Simulation summary

[DFT (PBEsol)] Ca₂SnO₄ (calcium orthostannate) (Pbam), +1.5% biaxial strain in the (001) plane: lowest optical phonon at the zone centre (negative if imaginary) = 101.0 cm⁻¹
[DFT (PBEsol)] B₅P₃Sb₂ (R3m), +3% biaxial strain in the (0001) plane, other dimensions held: lowest optical phonon at the zone centre (negative if imaginary) = 79.85 cm⁻¹
[PET-OMat-S (machine-learned potential)] rutile VO2 (P42/mnm), at 2.5 GPa (remark: doubtful: it relaxed to a cell whose proportions differ from the given one's by over 8%): lowest optical phonon at the zone centre (negative if imaginary) = 168.9 cm⁻¹
[HSE06 hybrid DFT] HfCd₂O₄ (C2/m): lowest optical phonon at the zone centre (negative if imaginary) = 66.13 cm⁻¹
[DFT (PBEsol)] YCd2SbO6 (R3): lowest optical phonon at the zone centre (negative if imaginary) = 86.57 cm⁻¹, mean electronic relative permittivity = 4.667, long-wavelength refractive index (mean over directions) = 2.160
[rev-vdW-DF2] alpha-platinum dioxide (P-3m1): lowest optical phonon at the zone centre (negative if imaginary) = 496.4 cm⁻¹, mean lattice thermal conductivity at 300 K = 253.8 W/(m K), lattice thermal conductivity across the c axis at 300 K = 378.4 W/(m K), lattice thermal conductivity along the c axis at 300 K = 4.615 W/(m K), mean lattice thermal conductivity at 300 K with a single isotope of each element = 270.6 W/(m K)
[DFT (PBEsol)] IrNaS₂ (P6₃/mmc): lowest optical phonon at the zone centre (negative if imaginary) = 22.19 cm⁻¹
[DFT (PBEsol)] Sc₂GeO (P6₃/mmc): lowest optical phonon at the zone centre (negative if imaginary) = 85.79 cm⁻¹, resistivity from phonons at 300 K (in the basal plane) = 30.77 μΩ cm, resistivity from phonons at 300 K (along c) = 48.38 μΩ cm, electron-phonon coupling constant λ = 0.586, electrons' mean free path at 300 K = 3.967 nm
[DFT (PBEsol)] AlIn₂P₃ (Cmc2₁): lowest optical phonon at the zone centre (negative if imaginary) = 57.38 cm⁻¹, mean lattice thermal conductivity at 300 K = 25.98 W/(m K), mean lattice thermal conductivity at 300 K with a single isotope of each element = 26.05 W/(m K)
[PET-OMat-S (machine-learned potential)] AlPd₂Ca (Pmmn): lowest optical phonon at the zone centre (negative if imaginary) = 71.46 cm⁻¹
[DFT (PBEsol)] Sr₂Ba₂P₂O (I4/mmm): lowest optical phonon at the zone centre (negative if imaginary) = 46.77 cm⁻¹
[DFT (PBEsol)] Ga₂GeTe (I-42d), +3% biaxial strain in the (001) plane, other dimensions held: lowest optical phonon at the zone centre (negative if imaginary) = 58.49 cm⁻¹
[HSE03] NiPd₂Ta (P4/mmm), -2.4% biaxial strain in the (001) plane: lowest optical phonon at the zone centre (negative if imaginary) = 106.2 cm⁻¹
[HSE06 hybrid DFT] fluorite-type nickel disilicide: lowest optical phonon at the zone centre (negative if imaginary) = 312.1 cm⁻¹
[PET-OMat-S (machine-learned potential)] GaZr₆Si (P-6m2): lowest optical phonon at the zone centre (negative if imaginary) = 65.72 cm⁻¹
[DFT (PBEsol)] MoWTaHf (Pmmm), on the lattice of TiTaWMo: lowest optical phonon at the zone centre (negative if imaginary) = 131.4 cm⁻¹, electron-phonon coupling constant λ = 0.694, electrons' mean free path at 300 K = 5.770 nm
[LC-ωPBE] BiSrBaAsO₆ (R3): lowest optical phonon at the zone centre (negative if imaginary) = 33.91 cm⁻¹
[DFT (PBEsol)] TiGa₂MgO₆ (R3): lowest optical phonon at the zone centre (negative if imaginary) = 153.7 cm⁻¹
[r2SCAN meta-GGA] ZrAuGa (F-43m): lowest optical phonon at the zone centre (negative if imaginary) = 164.7 cm⁻¹, mean lattice thermal conductivity at 300 K = 15.43 W/(m K), mean lattice thermal conductivity at 300 K with a single isotope of each element = 15.63 W/(m K)
[HISS] Mo₅Zr₂Ta (I4/mmm): lowest optical phonon at the zone centre (negative if imaginary) = 70.34 cm⁻¹
[r2SCAN meta-GGA] Y₂O₂Te (yttrium oxytelluride) (I4/mmm), at 5 GPa: lowest optical phonon at the zone centre (negative if imaginary) = 86.50 cm⁻¹, mean lattice thermal conductivity at 300 K = 9.405 W/(m K), lattice thermal conductivity across the c axis at 300 K = 11.64 W/(m K), mean lattice thermal conductivity at 300 K with a single isotope of each element = 9.566 W/(m K)
[HSE06 hybrid DFT] Li2CdGeSe2Te2 (Fmm2): lowest optical phonon at the zone centre (negative if imaginary) = 45.23 cm⁻¹
[MACE-MPA-0 (machine-learned potential)] CuRuBa₂N (P4/mmm): lowest optical phonon at the zone centre (negative if imaginary) = 24.60 cm⁻¹
[rev-vdW-DF2] BN (boron nitride) (P-6m2): lowest optical phonon at the zone centre (negative if imaginary) = 53.07 cm⁻¹
[r²SCAN+D3(BJ)] Zr3TiS8 (R-3m): lowest optical phonon at the zone centre (negative if imaginary) = 53.46 cm⁻¹
[r2SCAN meta-GGA] In₃BN₃P (P3m1), -1% biaxial strain in the (11-20) plane: lowest optical phonon at the zone centre (negative if imaginary) = 57.50 cm⁻¹
[PET-MAD-S 1.6 (machine-learned potential)] Hf₂N₂Se (Immm): lowest optical phonon at the zone centre (negative if imaginary) = 57.82 cm⁻¹, mean lattice thermal conductivity at 300 K = 11.85 W/(m K), mean lattice thermal conductivity at 300 K with a single isotope of each element = 12.16 W/(m K)
[HSE06 hybrid DFT] Ga₂PbS₂Se₂ (Cccm): lowest optical phonon at the zone centre (negative if imaginary) = 12.37 cm⁻¹
[MACE-MPA-0 (machine-learned potential)] Pb₃PtSr (I4mm), at 5 GPa: lowest optical phonon at the zone centre (negative if imaginary) = 23.71 cm⁻¹
[rVV10] Mo₂ZrS₈ (C2/m): lowest optical phonon at the zone centre (negative if imaginary) = 46.49 cm⁻¹
[DFT (PBEsol)] Ta2MoSi6 (C222): lowest optical phonon at the zone centre (negative if imaginary) = 128.0 cm⁻¹, electron-phonon coupling constant λ = 0.316, electrons' mean free path at 300 K = 7.552 nm
[r2SCAN meta-GGA] PdNiPt₈ (P4/m), -0.8% biaxial strain in the (001) plane (remark: doubtful: the run may have ended in a false, metastable or unconverged electronic or spin state): lowest optical phonon at the zone centre (negative if imaginary) = -204.3 cm⁻¹